At the vdW-DF-cx level, Hf3Mn2Ir in P4/mmm shows a density of electronic states g(E) within roughly 0.4 eV on either side of the Fermi level of 0.826 states/eV per atom, a degree of spin polarisation around EF of -27.03 % and a max. atomic spin moment ms of 0.391 μB.
According to HSE, Hᵢ[0] in vanadium(II) sulfide in P6̄m2, no. 187 (36-atom host supercell) has a density of electronic states g(E) within roughly 0.4 eV on either side of the Fermi level of 0.516 states/eV per atom.